DFT results

## potassium tetraselenoantimonate (#161)
PBE results
remark: doubtful: it includes the strain energy of another functional's geometry
formation energy: -0.84 eV/atom